Calculations on the reaction Ni(Cp)* → Ni* + (Cp)* on Ni(111) with RPBE//rev-vdW-DF2 (remark: this method puts whole depositions too far uphill) yield a reaction energy at infinite separation of the adsorbed species of 0.79 eV.

Calculations on an In atom (bonded to 6 O; 3.19 Å from the defect) at an O vacancy holding one H (charge -1; as H on metal; the missing O was bonded to 1 In and 2 Ga; nearest metals Ga at 1.7 Å, Ga at 1.9 Å, In at 2.0 Å, In at 3.2 Å and Ga at 3.2 Å) in amorphous indium gallium oxide with an atomic In:Ga ratio of 3:1 with r2SCAN (remark: such values missed their lab check, which had only other elements; a learned potential made the glass; it may ionize in a larger cell; metals trap two of the electrons, and in HSE06 such forms are almost never as stable as charge +1) yield a ¹¹⁵In NMR quadrupolar coupling parameter C_Q of -281 MHz and a quadrupolar asymmetry parameter η_Q of 0.25.

With r2SCAN+rVV10, we obtain for the reaction CoCp(CO)2 → Co(C5H5)(CO)* + CO* (CoCp(CO)2 = dicarbonyl(cyclopentadienyl)cobalt) at a full inhibitor layer of acetylacetone (enol) (bound by Hacac → C5H7O2* + ½ H2; 2.5 per nm²) on Ru(0001) (clean surface) (surface cell area 1.57 nm²) (remark: the inhibitors move aside, over an unknown barrier) a d(Co–C) of the reacting pair at the TS of 2.50 angstrom, a d(Co–Ru) of the reacting pair at the TS of 2.56 angstrom and a d(C–Ru) of the reacting pair at the TS of 2.20 angstrom.

Calculations on the reactant complex of the gas-phase ligand exchange Ir(acac)(CO)2 + Al(C2H5)3 → Ir(C2H5)(CO)2 + Al(C2H5)2(acac) (singlet; acac: acetylacetonate) with ωB97X-D3(BJ) yield a r(Ir–O) of the scissile bond of 2.07 angstrom, a Mayer bond order for the iridium–oxygen bond that undergoes cleavage in the reaction of 0.71, a r(Al–C) of the scissile bond of 1.98 angstrom, a Mayer bond order for the aluminum–carbon bond that undergoes cleavage in the reaction of 1.04, an Ir-C internuclear distance for the bond formed in going from reactants to products of 3.49 angstrom and a Mayer bond order of the new Ir–C bond made by the reaction of 0.00.

With LC-ωPBE, we obtain for a Ga dangling bond (backed by three N) near the interface of Si3N4 on GaN(1-100) (0.7 Å into the GaN from interface 1, total charge 0, reaction: Ga• + H2 → Ga-H + H) (remark: one path at one site in one model; a doubtful saddle; no saddle lies above both ends; not checked against measurements) an apparent reaction barrier measured from the isolated neutral dangling bond and gaseous H2 of 1.54 eV.

Calculations on Au_i in α-Al2O3 (R-3c) (using elemental reference phases for the atomic chemical potentials) with HSE06 (remark: a lower state may be missing; an unsure finite-size correction; the guest may have taken a host atom's site; not checked against measurements) yield a formation energy (charge +5, Fermi level at VBM) of 0.25 eV.

With r2SCAN, we obtain for a Ga atom (bonded to 4 O; 3.71 Å from the defect) at an O vacancy (charge 0; the missing O was bonded to 1 In, 1 Ga and 2 Zn; nearest metals Ga at 1.7 Å, Zn at 1.9 Å, Zn at 2.0 Å, In at 2.9 Å and Ga at 3.2 Å) in non-crystalline In–Ga–Zn oxide with [In]:[Ga]:[Zn] = 4:2:3 (remark: such values missed their lab check; a learned potential made the glass) a C_Q(⁷¹Ga) of -8.2 MHz and a quadrupolar asymmetry parameter η_Q of 0.17.

Calculations on manganese replacing carbon in 4H-SiC (on the 2a site with 4 Si neighbours at a mean 1.89 Å) with DD-RSH-CAM (remark: less sure for a partly filled d or f shell; this method missed its lab check) yield a transition level ε(+2/+3) measured from the VBM of 0.58 eV, a transition level ε(+2/+3) measured down from the CBM of 2.76 eV, a transition level ε(+1/+2) measured from the VBM of 1.92 eV, a transition level ε(+1/+2) measured down from the CBM of 1.42 eV, a transition level ε(0/+1) measured from the VBM of 2.70 eV and a transition level ε(0/+1) measured down from the CBM of 0.64 eV.